compound, space group, case, method, remark, result
monoclinic SnMoNi₆, "P2₁/m, monoclinic", superlattice period 2 + 2, DFT (PBEsol), -, avg. distance from Mo to its 12 NNs 2.538 angstrom; avg. distance from Sn to its 12 NNs 2.603 angstrom
monoclinic CrMoNi₆, "P2₁/m, monoclinic", superlattice period 2 + 2, DFT (PBE), not the ground state, avg. distance from Mo to its 12 NNs 2.548 angstrom; avg. distance from Cr to its 12 NNs 2.521 angstrom